Simulation summary

Crystal  Symmetry  Method  Remark  Formation energy per atom [eV per atom]
NiAuIn  Imma  r2SCAN+rVV10  -  -0.14
WTiMo2Te8  Pmm2  vdW-DF-cx  doubtful: it includes the strain energy of another functional's geometry  -0.27
Zr2Ti3VC6  P4/mmm  LDA  doubtful: it includes the strain energy of another functional's geometry  -0.80
ordered In0.2Ga0.8P  R3m  HSE06  doubtful: two programs disagree under PBEsol  -0.46
Ti3Ir2AgGaAl2  Amm2  SevenNet-l3i5 (machine-learned potential)  -  -0.61
Nb2Mn3Ge  R-3m  LDA  doubtful: it includes the strain energy of another functional's geometry  -0.20
Ba2Y2AgAuSe2Te4  Amm2  PBEsol  -  -1.37
GaSiP  R3m  PET-OMAD-S (machine-learned potential)  -  -0.25
Al2HfO5  Cmcm  r2SCAN+D3(BJ)  -  -3.43
Mg2HgZnTe4  P-4m2  PET-MAD-S 1.6 (machine-learned potential)  -  -0.73
YScCu2O2Te2  P4mm  PBEsol  -  -1.78
YNiGa  P-6m2  r2SCAN  -  -0.62
In2Ga2AsSb3  Pmm2  rev-vdW-DF2  doubtful: it includes the strain energy of another functional's geometry  -0.09
Pd2NiAl3  P4/mmm  vdW-DF-C09  -  -0.79
MgSnNi2  Fm-3m  r2SCAN  -  -0.23
MgHg3S2Te2  R3m  PBEsol  -  -0.42
LiNbIrTl  F-43m  PBEsol  -  -0.19
ZnNbCu4  F-43m  PET-OMat-S (machine-learned potential)  -  0.10
LaNiCu2  R-3m  SCAN  -  -0.15
Y4Au3Cd  P4/mmm  r2SCAN  -  -0.81
MnCoRhSn  Pmmm  r2SCAN  doubtful: it relaxed to a cell whose proportions differ from the given one's by over 8%  -0.29
Sn4ZnPbS2Te4  Cm  PBEsol  -  -0.33
TiRhAl2  P4/mmm  RPA@r2SCAN  -  -0.71
TaTiW8  P-1  BEEF-vdW  -  -0.06